Simulation summary

| Compound | Space group | Theory | Bulk modulus [GPa] |
|---|---|---|---|
| Cd2HgZn3Se6 | P3m1 | MACE-MPA-0+D3(BJ) (machine-learned potential) | 53 |
| LiZrCu4 | F-43m | PBEsol | 125 |
| HgGaCl | P3m1 | rev-vdW-DF2 | 15 |
| ZrPbO4 | I4_1md | MACE-MPA-0 (machine-learned potential) | 147 |
| Cd4Zn4S5Se3 | P3m1 | PET-MAD-S 1.6 (machine-learned potential) | 60 |
| SrCaPd2Si2 | P4mm | PET-OMat-S (machine-learned potential) | 50 |
| Pb2PtS6 | C2/m | r2SCAN+rVV10 | 39 |
| SrCaAsI | R3m | PET-OMAD-S (machine-learned potential) | 29 |
| BaCaAuAs | F-43m | WC | 48 |
| MgZn5CdS7 | Cm | MACE-MPA-0 (machine-learned potential) | 65 |
| Zr2Ti2SiGe | Imma | HSE06 | 141 |
| BaIrGe | P4/nmm | HSE06 | 30 |
| titanium orthosilicate | I-4 | PBEsol | 102 |
| YTi2Ru3 | P4/mmm | PBEsol | 185 |
| Be3Mg3S5Te | P3m1 | PBEsol | 66 |
| Ru5GeSi4 | P4/mmm | PET-MAD-S 1.6 (machine-learned potential) | 222 |
| AgRhS2 | R3m | PBEsol | 108 |
| K4SiGeP4 | I222 | SevenNet-0 (machine-learned potential) | 24 |
| Ta3SnPb2Se6 | P-62m | PBEsol | 65 |
| Hf3RuCN3 | Pm-3m | PBEsol | 281 |
| MgZnP | C2/m | PBEsol | 65 |
| Pd3Cu | P6_3/mmc | EAM (force field) | 174 |
| RbHg2InSe4 | I222 | PET-MAD-S 1.6+D3(BJ) (machine-learned potential) | 21 |
| YAgOS | R-3m | PBEsol | 109 |